According to MACE-MPA-0 (machine-learned potential), ScPb2AsO6 (space group Fm-3m, cubic) has a bulk modulus B of 154 GPa.
At the PBEsol level, potassium niobate (space group Amm2, orthorhombic) ((100) plane strained biaxially by -2.25%, remaining dimensions unchanged) shows a computed energy gap of 1.7 eV.
According to MACE-MPA-0 (machine-learned potential), Ba3RhTaO7 (space group I4mm, tetragonal) has an elastic modulus C44 of 35.21 GPa.
At the r²SCAN level, CuAlSn2O6 (space group R3, rhombohedral) (remark: doubtful) shows a mean density of states in a window of roughly ±0.2 eV centred on EF of 0.128 states/eV per atom.
According to LDA, Ba3Y2O5F2 (space group I4/mmm, tetragonal) (at the lattice parameters of Ba3In2O5F2) has a computed energy gap of 3.1 eV.
At the HSE06 level, a two-dimensional structure of hafnium disulfide (uniaxial strain of +0.75% in the sheet plane, transverse to the shortest primitive vector) shows an E_vac − E_VBM of 6.9 eV.
According to PBE, V2GeO (space group Cmmm) has a mean density of states in a window of roughly ±0.2 eV centred on EF of 0.708 states/eV per atom and an average vF of 3.032 10⁵ m/s.
According to LDA, WGe2SiO8 (space group Cmm2, orthorhombic) has a wavenumber of the lowest-lying optical phonon at the Brillouin zone centre (negative if imaginary) of 165.4 cm⁻¹.
According to vdW-DF-C09, LuRbTe2 (space group I4/mcm) has a mh* (harmonic average over directions) of 0.968 m_0.
According to PBE, ordered GeS0.75Se0.25 (space group C2/m, monoclinic) has a formation energy per atom of -0.2 eV/atom.
At the PBE level, TiVO4 (space group I-4m2, tetragonal) shows a formation energy per atom of -2.6 eV/atom.
According to SevenNet-0 (machine-learned potential), Ta3Mo3N4 (space group P4mm, tetragonal) (+0.5% strain applied along the [110] axis) (remark: without LO-TO splitting) has a highest Γ-point phonon frequency of 560 cm⁻¹.
At the PBE level, Pd3Bi2Se2 (space group C2/m) (+2% biaxial strain in the (100) plane) shows a longest center-to-vertex distance in the Se coordination polyhedron of 2.489 Å and an out-of-plane strain ε⊥ for the (100) orientation of -2.248 %.
At the rev-vdW-DF2 level, WMoS2Se2 (space group P-6m2) (+2.4% biaxial strain in the (0001) plane) shows a wavenumber of the lowest-lying optical phonon at the Brillouin zone centre (negative if imaginary) of 24.38 cm⁻¹.
According to PET-OMat-S (machine-learned potential), Ga4PBiSb2 (space group I-4) (remark: without LO-TO splitting) has a highest Γ-point phonon frequency of 306 cm⁻¹.
According to LDA, ordered W0.5Mo0.5O3 (space group P21/m, monoclinic) (ordered P21/m structure with 33% unlike-atom pairs) (remark: doubtful: it includes the strain energy of another functional's geometry) has a formation energy per atom of -2.3 eV/atom.